Relaxed structures from a DFT study of the reaction O-SnCl* + Sb(SiMe3)3 → O-Sn(Sb(SiMe3)2)* + SiMe3Cl (ligand swap with a co-reactant; following O-H* + SnCl2 → O-SnCl* + HCl; the grafted Sn is bonded to one O and one OH of the surface) on α-cristobalite SiO2(101) with 4.9 single silanols per nm²

They can include metastable forms and reference structures, such as a clean host or a free molecule. Learned potentials proposed many of the starting structures, and made any amorphous part.

A slab (C9ClH42O64SbSi35Sn), relaxed in r2SCAN+rVV10 with the first 40 atoms held:
153
Lattice="12.8567 0 0 -2.0524 12.6918 0 0 0 27.5" pbc="T T F"
H 7.08 2.814 6
H 3.353 5.987 6
H -0.375 9.16 6
H 8.755 12.333 6
H 1.73 0.184 6.474
H 10.859 3.357 6.474
H 7.132 6.53 6.474
H 3.405 9.703 6.474
O 5.86 1.102 7.332
O 2.133 4.275 7.332
O 11.262 7.448 7.332
O 7.535 10.621 7.332
Si 6.589 2.542 7.355
Si 2.862 5.715 7.355
Si -0.866 8.888 7.355
Si 8.264 12.061 7.355
Si 2.254 0.295 7.843
O 9.267 0.518 7.773
Si 11.383 3.467 7.843
O 5.539 3.691 7.773
Si 7.656 6.64 7.843
O 1.812 6.864 7.773
Si 3.929 9.813 7.843
O 10.941 10.037 7.773
O 0 2.816 7.898
O 9.129 5.989 7.898
O 5.402 9.162 7.898
O 1.675 12.335 7.898
Si 5.232 0.017 8.345
O 2.383 1.84 8.29
Si 1.505 3.19 8.345
O 11.512 5.013 8.29
Si 10.634 6.363 8.345
O 7.785 8.186 8.29
Si 6.907 9.536 8.345
O 4.058 11.358 8.29
O 7.806 2.577 8.414
O 4.078 5.75 8.414
O 0.351 8.923 8.414
O 9.481 12.096 8.414
Si 5.38 4.895 8.847
Si 9.104 1.719 8.851
O 10.408 2.673 8.865
O 6.681 5.85 8.863
Si 1.651 8.067 8.853
O 2.954 9.02 8.862
Si 10.776 11.236 8.855
O -0.776 12.191 8.865
O 5.227 0.628 9.845
O 1.536 3.806 9.832
O 10.671 7.001 9.826
O 6.946 10.182 9.819
O 8.891 1.154 10.349
O 5.204 4.33 10.349
O 10.546 10.668 10.349
O 1.466 7.492 10.35
O 9.241 5.295 11.211
O 5.462 8.518 11.202
Si 4.59 0.393 11.314
O 0.093 2.126 11.271
Si 0.872 3.545 11.272
Si 10.003 6.723 11.261
Si 6.268 9.924 11.252
O 1.734 11.684 11.319
O -0.169 4.742 11.582
O 8.964 7.907 11.607
O 5.256 11.13 11.592
O 3.611 1.629 11.684
Si 9.398 1.331 11.876
Si 5.696 4.559 11.873
Si 1.93 7.7 11.888
Si 11.058 10.82 11.88
O -0.334 10.181 12.034
O 10.866 0.692 12.055
O 7.159 3.931 12.122
O 3.409 7.089 12.134
O 5.816 6.127 12.247
O 9.531 2.892 12.284
Si 4.953 7.486 12.347
O 2.032 9.248 12.311
O -1.685 12.376 12.312
O 5.773 0.393 12.426
Si 12.403 1.069 12.375
O 2.026 3.595 12.401
Si 8.71 4.278 12.362
O 11.153 6.727 12.402
O 7.422 9.907 12.385
Si 1.178 10.631 12.44
Si -0.374 5.865 12.729
Si 8.738 9.039 12.746
O 8.358 0.558 12.841
Si 3.385 2.799 12.785
O 4.64 3.808 12.829
O 0.887 6.868 12.81
O 10.014 10.024 12.835
Si 5.053 12.231 12.764
O -0.252 1.794 13.822
O 8.932 4.992 13.817
O 5.174 8.2 13.806
O 1.284 11.234 13.898
H 6.09 8.198 14.121
H -0.386 4.19 14.213
H 9.833 4.935 14.164
O -0.666 5.113 14.153
O 8.38 8.309 14.162
H 4.862 10.505 14.153
O 4.862 11.471 14.192
O 3.243 2.203 14.286
H 8.682 7.398 14.262
H 0.087 1.243 14.549
H 2.373 1.953 14.628
H -0.248 8.782 14.568
H 2.693 7.425 14.957
H 1.77 5.94 15.197
H -1.192 7.411 15.18
Sn 1.924 12.379 15.439
C -0.599 8.282 15.472
C 2.181 6.817 15.703
Cl 1.536 0.288 16.023
H -1.259 8.978 15.994
H 2.925 6.476 16.425
H 4.893 8.308 16.364
Si 0.817 7.75 16.568
H 5.094 11.5 16.767
C 5.05 8.302 17.444
Sb 1.8 9.991 17.384
H -0.239 5.793 17.603
H 6.127 8.356 17.63
H 4.692 7.345 17.828
C 5.057 11.344 17.847
H -1.646 11.152 17.922
C 0.173 6.727 17.999
H 6.086 11.331 18.219
Si 4.204 9.74 18.288
H 4.553 12.205 18.291
H -0.623 7.236 18.546
H 11.119 9.479 18.49
H 0.965 6.471 18.704
C -1.474 10.498 18.778
H 2.557 0.368 19.01
Si 0.293 10.621 19.372
H 10.706 10.802 19.583
C 0.704 12.384 19.843
C 4.245 9.5 20.146
H 1.751 12.495 20.133
H 3.731 8.588 20.452
H 5.285 9.43 20.477
H 0.387 8.436 20.567
H 2.14 0.008 20.691
H 3.787 10.342 20.67
C 0.548 9.481 20.836
H 1.55 9.57 21.256
H -0.169 9.738 21.623

A slab (C9ClH42O64SbSi35Sn), relaxed in r2SCAN+rVV10 with the first 40 atoms held:
153
Lattice="12.8567 0 0 -2.0524 12.6918 0 0 0 27.5" pbc="T T F"
H 7.08 2.814 6
H 3.353 5.987 6
H -0.375 9.16 6
H 8.755 12.333 6
H 1.73 0.184 6.474
H 10.859 3.357 6.474
H 7.132 6.53 6.474
H 3.405 9.703 6.474
O 5.86 1.102 7.332
O 2.133 4.275 7.332
O 11.262 7.448 7.332
O 7.535 10.621 7.332
Si 6.589 2.542 7.355
Si 2.862 5.715 7.355
Si -0.866 8.888 7.355
Si 8.264 12.061 7.355
Si 2.254 0.294 7.843
O 9.266 0.518 7.774
Si 11.383 3.467 7.843
O 5.539 3.691 7.774
Si 7.656 6.64 7.843
O 1.812 6.864 7.774
Si 3.929 9.813 7.843
O 10.942 10.037 7.774
O 0 2.816 7.898
O 9.129 5.989 7.898
O 5.402 9.162 7.898
O 1.675 12.335 7.898
Si 5.232 0.017 8.345
O 2.383 1.84 8.29
Si 1.505 3.19 8.345
O 11.512 5.013 8.29
Si 10.634 6.363 8.345
O 7.785 8.186 8.29
Si 6.907 9.536 8.345
O 4.058 11.358 8.29
O 7.806 2.577 8.414
O 4.078 5.75 8.414
O 0.351 8.923 8.414
O 9.48 12.096 8.414
Si 5.38 4.895 8.849
Si 9.104 1.719 8.853
O 10.409 2.673 8.865
O 6.682 5.85 8.863
Si 1.65 8.067 8.853
O 2.955 9.019 8.863
Si 10.776 11.237 8.853
O -0.776 12.191 8.865
O 5.229 0.623 9.847
O 1.525 3.803 9.837
O 10.676 7.005 9.822
O 6.95 10.189 9.816
O 10.545 10.662 10.343
O 8.894 1.158 10.352
O 5.206 4.332 10.352
O 1.46 7.494 10.351
O 9.259 5.289 11.21
O 5.466 8.514 11.177
Si 6.264 9.924 11.243
Si 4.59 0.389 11.315
O 0.091 2.13 11.289
Si 0.876 3.545 11.287
Si 10.01 6.724 11.256
O 1.727 11.684 11.324
O -0.158 4.744 11.619
O 8.958 7.9 11.594
O 5.25 11.127 11.586
O 3.617 1.632 11.674
Si 9.398 1.331 11.881
Si 5.698 4.56 11.877
Si 1.934 7.704 11.885
Si 11.054 10.816 11.873
O -0.338 10.178 12.035
O 10.865 0.692 12.064
O 7.166 3.941 12.127
O 3.415 7.094 12.117
O 9.528 2.89 12.298
O 5.817 6.129 12.251
Si 4.957 7.492 12.331
O 2.035 9.252 12.309
O -1.687 12.37 12.307
O 5.771 0.389 12.428
Si 12.403 1.064 12.386
O 2.037 3.587 12.411
Si 8.718 4.282 12.366
O 11.162 6.744 12.393
O 7.412 9.898 12.381
Si 1.172 10.628 12.443
Si -0.371 5.884 12.747
Si 8.73 9.031 12.732
O 8.356 0.552 12.839
Si 3.395 2.788 12.789
O 4.648 3.805 12.836
O 0.902 6.874 12.822
O 9.998 10.024 12.821
Si 5.049 12.225 12.763
O -0.243 1.768 13.84
O 8.941 5.012 13.815
O 5.178 8.221 13.781
O 1.279 11.233 13.901
H 6.092 8.225 14.103
O 8.386 8.283 14.146
H 4.861 10.495 14.14
H 9.847 4.978 14.152
O -0.695 5.18 14.186
H 8.62 7.346 14.191
O 4.858 11.459 14.187
O 3.266 2.171 14.284
H -0.349 4.288 14.314
H 0.088 1.206 14.561
H 2.397 1.909 14.621
H -0.154 8.139 14.73
H 2.793 7.542 14.81
H -0.998 9.686 14.791
H 10.944 8.182 14.941
C -0.976 8.677 15.206
H 3.477 6.077 15.506
Sn 1.925 12.302 15.488
H 1.758 6.44 15.72
C 2.755 6.882 15.677
Cl 1.549 0.243 16.047
H 5.019 9.25 16.342
H 5.639 7.723 16.977
Si -0.758 8.745 17.05
Si 3.183 7.825 17.228
C 4.916 8.526 17.151
H -0.106 6.354 17.309
Sb 1.561 9.828 17.351
H 10.89 10.865 17.46
H 11.041 6.608 17.645
H 9.817 9.467 17.598
C -0.815 7.027 17.795
C 10.814 9.846 17.842
H 5.185 9.026 18.084
H 3.685 5.875 18.645
C 3.014 6.734 18.742
H 1.998 6.352 18.855
H -0.61 7.032 18.867
H 10.903 9.877 18.93
H 3.232 0.221 19.395
H -0.346 12.056 19.565
H 3.284 7.265 19.657
Si 1.576 10.5 19.828
H 3.892 11.412 19.751
C 0.669 12.13 19.958
H 3.895 9.751 20.35
C 3.355 10.7 20.381
H -0.319 9.08 20.6
H 1.215 8.23 20.796
C 0.728 9.203 20.882
H 0.609 12.447 21.004
H 3.389 11.069 21.41
H 0.757 9.503 21.934

A slab (C6H33O64SbSi34Sn), relaxed in r2SCAN+rVV10 with the first 40 atoms held:
139
Lattice="12.8567 0 0 -2.0524 12.6918 0 0 0 27.5" pbc="T T F"
H 7.08 2.814 6
H 3.353 5.987 6
H -0.375 9.16 6
H 8.755 12.333 6
H 1.73 0.184 6.474
H 10.859 3.357 6.474
H 7.132 6.53 6.474
H 3.405 9.703 6.474
O 5.86 1.102 7.332
O 2.133 4.275 7.332
O 11.262 7.448 7.332
O 7.535 10.621 7.332
Si 6.589 2.542 7.355
Si 2.862 5.715 7.355
Si -0.866 8.888 7.355
Si 8.264 12.061 7.355
Si 2.254 0.295 7.843
O 9.267 0.518 7.773
Si 11.383 3.467 7.843
O 5.539 3.691 7.773
Si 7.656 6.64 7.843
O 1.812 6.864 7.773
Si 3.929 9.813 7.843
O 10.941 10.037 7.773
O 0 2.816 7.898
O 9.129 5.989 7.898
O 5.402 9.162 7.898
O 1.675 12.335 7.898
Si 5.232 0.017 8.345
O 2.383 1.84 8.29
Si 1.505 3.19 8.345
O 11.512 5.013 8.29
Si 10.634 6.363 8.345
O 7.785 8.186 8.29
Si 6.907 9.536 8.345
O 4.058 11.358 8.29
O 7.806 2.577 8.414
O 4.078 5.75 8.414
O 0.351 8.923 8.414
O 9.481 12.096 8.414
Si 9.105 1.719 8.85
O 10.409 2.674 8.864
Si 5.378 4.893 8.854
O 6.682 5.846 8.865
Si 1.649 8.066 8.858
O 2.955 9.017 8.862
Si 10.777 11.237 8.851
O -0.778 12.194 8.864
O 5.265 0.646 9.832
O 1.517 3.818 9.829
O 10.666 7.004 9.824
O 6.935 10.174 9.822
O 8.908 1.15 10.347
O 10.549 10.66 10.34
O 5.191 4.333 10.363
O 1.454 7.509 10.363
O 9.232 5.32 11.228
O 5.485 8.495 11.228
O 1.737 11.667 11.217
Si 4.601 0.368 11.276
O 0.062 2.175 11.293
Si 0.856 3.584 11.274
Si 9.995 6.75 11.262
Si 6.262 9.919 11.26
O 3.599 1.599 11.618
O -0.147 4.797 11.618
O 8.959 7.939 11.597
O 5.241 11.122 11.589
Si 9.388 1.343 11.88
Si 5.681 4.536 11.896
Si 1.924 7.729 11.901
Si 11.058 10.837 11.867
O -0.331 10.209 12.039
O 10.855 0.707 12.102
O 7.155 3.934 12.132
O 3.396 7.104 12.129
O 9.527 2.907 12.271
O 5.764 6.094 12.303
O 2.036 9.28 12.312
O -1.685 12.402 12.266
O 5.747 0.367 12.421
Si 12.397 1.088 12.376
O 2.04 3.597 12.381
Si 8.706 4.292 12.372
O 11.147 6.776 12.399
Si 4.939 7.482 12.377
O 7.421 9.934 12.386
Si 1.191 10.667 12.394
Si 3.37 2.749 12.721
Si 8.736 9.066 12.743
O 8.329 0.58 12.825
O 4.647 3.718 12.848
Si -0.383 5.925 12.76
O 0.883 6.92 12.849
O 10.011 10.056 12.827
Si 5.045 12.223 12.768
O -0.179 1.787 13.831
O 8.928 4.992 13.83
O 5.135 8.201 13.829
O 1.344 11.37 13.803
O 3.057 2.028 14.182
H 9.834 4.964 14.169
O -0.72 5.189 14.178
H 6.039 8.209 14.175
O 8.39 8.338 14.16
H 4.808 10.529 14.197
O 4.911 11.488 14.203
H -0.365 4.303 14.303
H 8.726 7.443 14.285
H 2.103 1.973 14.353
H -0.67 9.009 14.473
H -0.161 1.176 14.594
Sn 1.819 12.649 15.313
H 10.692 8.92 15.404
C -1.084 8.782 15.457
H -0.877 7.729 15.676
H 1.962 9.656 15.823
Sb -0.891 12.33 16.309
C 1.526 9.538 16.819
Si -0.328 9.853 16.789
H 1.711 8.504 17.125
H 2.061 10.187 17.516
H 2.882 2.672 17.607
H 1.148 2.954 17.772
C 2.018 2.505 18.255
C -1.054 9.379 18.452
H 10.726 9.555 18.479
Si 1.75 0.675 18.583
H -0.88 8.315 18.637
H 4.181 0.11 18.69
H 2.196 3.046 19.189
H -0.601 9.938 19.272
C 1.263 12.658 19.341
H 12.263 0.872 19.393
H 1.173 11.59 19.546
C 0.334 0.459 19.792
H -1.896 12.097 20.016
H 3.53 0.469 20.289
H 0.556 0.97 20.734

A slab (C6H33O64SbSi34Sn), relaxed in r2SCAN+rVV10 with the first 40 atoms held:
139
Lattice="12.8567 0 0 -2.0524 12.6918 0 0 0 27.5" pbc="T T F"
H 7.08 2.814 6
H 3.353 5.987 6
H -0.375 9.16 6
H 8.755 12.333 6
H 1.73 0.184 6.474
H 10.859 3.357 6.474
H 7.132 6.53 6.474
H 3.405 9.703 6.474
O 5.86 1.102 7.332
O 2.133 4.275 7.332
O 11.262 7.448 7.332
O 7.535 10.621 7.332
Si 6.589 2.542 7.355
Si 2.862 5.715 7.355
Si -0.866 8.888 7.355
Si 8.264 12.061 7.355
Si 2.254 0.295 7.843
O 9.267 0.518 7.773
Si 11.383 3.467 7.843
O 5.539 3.691 7.773
Si 7.656 6.64 7.843
O 1.812 6.864 7.773
Si 3.929 9.813 7.843
O 10.941 10.037 7.773
O 0 2.816 7.898
O 9.129 5.989 7.898
O 5.402 9.162 7.898
O 1.675 12.335 7.898
Si 5.232 0.017 8.345
O 2.383 1.84 8.29
Si 1.505 3.19 8.345
O 11.512 5.013 8.29
Si 10.634 6.363 8.345
O 7.785 8.186 8.29
Si 6.907 9.536 8.345
O 4.058 11.358 8.29
O 7.806 2.577 8.414
O 4.078 5.75 8.414
O 0.351 8.923 8.414
O 9.481 12.096 8.414
Si 9.106 1.719 8.85
O 10.408 2.675 8.864
Si 5.379 4.893 8.855
O 6.682 5.846 8.865
Si 1.649 8.067 8.858
O 2.955 9.017 8.862
Si 10.776 11.237 8.85
O -0.777 12.194 8.864
O 5.265 0.642 9.834
O 1.515 3.819 9.83
O 10.665 7.006 9.823
O 6.936 10.174 9.822
O 8.911 1.149 10.347
O 10.546 10.66 10.338
O 5.193 4.333 10.364
O 1.455 7.512 10.364
O 9.231 5.324 11.229
O 5.48 8.501 11.229
O 1.734 11.673 11.233
Si 4.602 0.372 11.279
O 0.063 2.177 11.297
Si 0.856 3.586 11.276
Si 9.994 6.754 11.261
Si 6.26 9.923 11.259
O 3.604 1.608 11.614
O -0.147 4.799 11.62
O 8.958 7.943 11.596
O 5.241 11.129 11.584
Si 9.391 1.345 11.88
Si 5.683 4.54 11.896
Si 1.924 7.733 11.903
Si 11.057 10.838 11.865
O -0.334 10.205 12.031
O 10.857 0.708 12.106
O 7.156 3.938 12.136
O 3.395 7.107 12.133
O 9.529 2.909 12.267
O 5.766 6.1 12.299
O 2.035 9.284 12.314
O -1.682 12.402 12.264
O 5.748 0.37 12.425
Si 12.401 1.088 12.38
O 2.042 3.601 12.381
Si 8.709 4.294 12.373
O 11.147 6.782 12.397
Si 4.938 7.486 12.378
O 7.417 9.936 12.387
Si 1.183 10.667 12.402
Si 3.373 2.755 12.719
Si 8.734 9.07 12.742
O 8.33 0.584 12.825
O 4.648 3.725 12.85
Si -0.385 5.931 12.759
O 0.882 6.924 12.85
O 10.007 10.061 12.825
Si 5.048 12.226 12.767
O -0.17 1.784 13.834
O 8.934 4.989 13.832
O 5.137 8.202 13.831
O 1.314 11.359 13.819
O 3.064 2.03 14.18
H 9.841 4.963 14.168
O -0.728 5.201 14.179
H 6.041 8.212 14.174
O 8.39 8.345 14.161
H 4.813 10.527 14.192
O 4.917 11.486 14.199
H 2.109 1.955 14.345
H -0.357 4.323 14.32
H 8.734 7.454 14.294
H -0.597 9.188 14.502
H -0.141 1.176 14.6
Sn 1.841 12.652 15.306
H 10.733 9.035 15.372
C -1.043 8.914 15.46
H -0.826 7.856 15.644
H 1.986 9.741 16.045
Sb -0.857 12.422 16.375
Si -0.36 9.932 16.87
C 1.485 9.601 17.008
H 1.649 8.558 17.298
H 3.215 2.655 17.464
H 1.976 10.232 17.752
H 0.131 2.814 18.081
H 4.176 1.405 18.256
C 3.276 2.017 18.349
C -1.198 9.396 18.458
H 10.599 9.654 18.457
Si 1.731 0.971 18.569
H -1.116 8.309 18.555
C 0.289 2.12 18.91
H 12.218 1.562 19.053
H 3.411 2.67 19.217
H -0.739 9.846 19.338
H 0.474 2.711 19.812
H 0.731 11.824 19.895
C -0.076 12.542 20.052
H -0.984 11.986 20.288
H 2.235 0.457 20.926

A slab (C6H33O64SbSi34Sn), relaxed in r2SCAN+rVV10 with the first 40 atoms held:
139
Lattice="12.8567 0 0 -2.0524 12.6918 0 0 0 27.5" pbc="T T F"
H 7.08 2.814 6
H 3.353 5.987 6
H -0.375 9.16 6
H 8.755 12.333 6
H 1.73 0.184 6.474
H 10.859 3.357 6.474
H 7.132 6.53 6.474
H 3.405 9.703 6.474
O 5.86 1.102 7.332
O 2.133 4.275 7.332
O 11.262 7.448 7.332
O 7.535 10.621 7.332
Si 6.589 2.542 7.355
Si 2.862 5.715 7.355
Si -0.866 8.888 7.355
Si 8.264 12.061 7.355
Si 2.254 0.295 7.843
O 9.267 0.518 7.773
Si 11.383 3.467 7.843
O 5.539 3.691 7.773
Si 7.656 6.64 7.843
O 1.812 6.864 7.773
Si 3.929 9.813 7.843
O 10.941 10.037 7.773
O 0 2.816 7.898
O 9.129 5.989 7.898
O 5.402 9.162 7.898
O 1.675 12.335 7.898
Si 5.232 0.017 8.345
O 2.383 1.84 8.29
Si 1.505 3.19 8.345
O 11.512 5.013 8.29
Si 10.634 6.363 8.345
O 7.785 8.186 8.29
Si 6.907 9.536 8.345
O 4.058 11.358 8.29
O 7.806 2.577 8.414
O 4.078 5.75 8.414
O 0.351 8.923 8.414
O 9.481 12.096 8.414
Si 9.105 1.719 8.85
O 10.409 2.674 8.864
Si 5.379 4.893 8.855
O 6.682 5.846 8.865
Si 1.649 8.066 8.858
O 2.955 9.017 8.862
Si 10.776 11.237 8.851
O -0.777 12.193 8.864
O 5.266 0.639 9.835
O 1.52 3.82 9.829
O 10.667 7.005 9.823
O 6.938 10.173 9.823
O 8.904 1.149 10.345
O 10.542 10.666 10.341
O 5.194 4.332 10.363
O 1.453 7.508 10.363
O 9.241 5.314 11.226
O 5.49 8.491 11.227
O 1.749 11.661 11.236
Si 4.611 0.364 11.282
O 0.076 2.162 11.28
Si 0.862 3.575 11.274
Si 10.001 6.745 11.263
Si 6.267 9.915 11.261
O 3.608 1.594 11.621
O -0.147 4.781 11.624
O 8.962 7.931 11.602
O 5.246 11.117 11.592
Si 9.395 1.338 11.876
Si 5.687 4.533 11.895
Si 1.926 7.721 11.901
Si 11.06 10.836 11.866
O -0.329 10.203 12.016
O 10.862 0.699 12.083
O 7.162 3.932 12.129
O 3.4 7.098 12.122
O 9.534 2.901 12.269
O 5.77 6.092 12.303
O 2.034 9.27 12.319
O -1.679 12.398 12.278
O 5.758 0.365 12.426
Si 12.401 1.085 12.371
O 2.047 3.589 12.381
Si 8.714 4.287 12.37
O 11.155 6.773 12.396
Si 4.942 7.478 12.374
O 7.425 9.925 12.389
Si 1.186 10.656 12.399
Si 3.379 2.745 12.723
Si 8.743 9.061 12.746
O 8.341 0.573 12.825
O 4.655 3.716 12.848
Si -0.38 5.915 12.761
O 0.892 6.903 12.848
O 10.016 10.053 12.826
Si 5.056 12.219 12.77
O -0.192 1.805 13.816
O 8.937 4.984 13.829
O 5.133 8.195 13.828
O 1.309 11.345 13.82
O 3.075 2.024 14.186
H 9.843 4.957 14.166
O -0.727 5.187 14.18
H 6.036 8.21 14.175
O 8.414 8.34 14.169
H 4.8 10.529 14.199
O 4.926 11.485 14.206
H -0.374 4.3 14.313
H 8.733 7.438 14.289
H 2.121 1.967 14.364
H -0.171 1.212 14.594
H -0.114 9.18 14.658
H 11.025 9.05 15.043
Sn 1.808 12.621 15.321
C -0.825 8.931 15.446
H -0.682 7.877 15.71
Sb -0.915 12.471 16.356
H 1.909 9.847 16.864
Si -0.579 9.985 16.969
C 1.153 9.699 17.64
H 1.128 3.192 17.721
H 9.997 9.638 17.876
H 3.929 1.907 17.982
H 1.254 8.667 17.992
C 11.009 9.478 18.25
H -0.26 2.452 18.519
H 11.122 8.411 18.468
H 1.392 10.362 18.475
Si 1.709 0.93 18.589
C 0.822 2.583 18.575
H 4.138 0.335 18.755
C 3.55 1.255 18.773
H 11.114 10.025 19.187
H 1.049 3.147 19.484
H 3.744 1.754 19.729
H -1.977 12.396 20.025
C -0.913 12.633 20.077
H -0.362 11.696 20.174
H 1.312 0.523 20.988

A slab (C6H33O64SbSi34Sn), relaxed in r2SCAN+rVV10 with the first 40 atoms held:
139
Lattice="12.8567 0 0 -2.0524 12.6918 0 0 0 27.5" pbc="T T F"
H 7.08 2.814 6
H 3.353 5.987 6
H -0.375 9.16 6
H 8.755 12.333 6
H 1.73 0.184 6.474
H 10.859 3.357 6.474
H 7.132 6.53 6.474
H 3.405 9.703 6.474
O 5.86 1.102 7.332
O 2.133 4.275 7.332
O 11.262 7.448 7.332
O 7.535 10.621 7.332
Si 6.589 2.542 7.355
Si 2.862 5.715 7.355
Si -0.866 8.888 7.355
Si 8.264 12.061 7.355
Si 2.254 0.294 7.843
O 9.266 0.518 7.774
Si 11.383 3.467 7.843
O 5.539 3.691 7.774
Si 7.656 6.64 7.843
O 1.812 6.864 7.774
Si 3.929 9.813 7.843
O 10.942 10.037 7.774
O 0 2.816 7.898
O 9.129 5.989 7.898
O 5.402 9.162 7.898
O 1.675 12.335 7.898
Si 5.232 0.017 8.345
O 2.383 1.84 8.29
Si 1.505 3.19 8.345
O 11.512 5.013 8.29
Si 10.634 6.363 8.345
O 7.785 8.186 8.29
Si 6.907 9.536 8.345
O 4.058 11.358 8.29
O 7.806 2.577 8.414
O 4.078 5.75 8.414
O 0.351 8.923 8.414
O 9.48 12.096 8.414
Si 9.105 1.719 8.85
O 10.408 2.674 8.864
Si 5.378 4.893 8.855
O 6.682 5.846 8.865
Si 1.65 8.067 8.858
O 2.955 9.017 8.863
Si 10.777 11.237 8.851
O -0.777 12.194 8.864
O 5.266 0.644 9.833
O 1.516 3.819 9.83
O 10.663 7.004 9.824
O 6.935 10.178 9.82
O 8.909 1.144 10.344
O 10.551 10.661 10.34
O 5.192 4.333 10.363
O 1.456 7.512 10.364
O 9.227 5.332 11.24
O 5.482 8.504 11.228
O 1.731 11.678 11.231
Si 4.602 0.376 11.278
O 0.057 2.185 11.296
Si 0.855 3.591 11.276
Si 9.993 6.759 11.266
Si 6.259 9.927 11.257
O 3.604 1.612 11.613
O -0.143 4.809 11.62
O 8.963 7.954 11.601
O 5.237 11.131 11.583
Si 9.391 1.343 11.876
Si 5.684 4.541 11.895
Si 1.927 7.736 11.902
Si 11.06 10.845 11.867
O -0.331 10.211 12.044
O 10.857 0.705 12.101
O 7.156 3.936 12.135
O 3.398 7.109 12.132
O 9.531 2.909 12.256
O 5.769 6.101 12.294
O 2.04 9.288 12.308
O -1.677 12.411 12.259
O 5.747 0.374 12.424
Si 12.398 1.093 12.377
O 2.04 3.602 12.384
Si 8.708 4.291 12.376
O 11.148 6.787 12.4
Si 4.942 7.487 12.376
O 7.418 9.946 12.384
Si 1.189 10.671 12.402
Si 3.373 2.757 12.719
Si 8.734 9.083 12.743
O 8.33 0.585 12.823
O 4.647 3.73 12.849
Si -0.382 5.938 12.76
O 10.009 10.073 12.828
Si 5.046 12.228 12.766
O 0.885 6.933 12.851
O -0.179 1.788 13.833
O 8.933 4.968 13.842
O 5.145 8.201 13.829
O 1.336 11.363 13.818
O 3.069 2.031 14.18
H 9.84 4.939 14.176
O -0.724 5.209 14.18
H 6.05 8.209 14.17
O 8.377 8.367 14.163
H 4.813 10.531 14.192
O 4.914 11.49 14.199
H -0.33 4.344 14.335
H 8.775 7.508 14.337
H 2.115 1.967 14.356
H -0.72 9.077 14.513
H -0.156 1.18 14.598
Sn 1.838 12.652 15.311
H 10.641 9.003 15.445
C -1.137 8.848 15.496
H -0.944 7.791 15.707
H 1.926 9.645 15.893
Sb -0.866 12.389 16.343
Si -0.368 9.903 16.834
C 1.477 9.541 16.885
H 1.633 8.504 17.198
H 2.993 2.682 17.61
H 2.019 10.18 17.586
H 1.283 3.034 17.869
C 2.157 2.539 18.299
C -1.128 9.457 18.489
H 10.658 9.669 18.499
Si 1.824 0.717 18.612
H 4.236 0.064 18.699
H -0.994 8.388 18.684
H 2.405 3.051 19.233
H -0.67 10.006 19.313
C 1.317 12.64 19.355
H 12.364 1.026 19.456
H 1.19 11.575 19.555
C 0.412 0.546 19.833
H -1.877 12.19 20.026
H 3.607 0.438 20.304
H 0.672 1.014 20.787
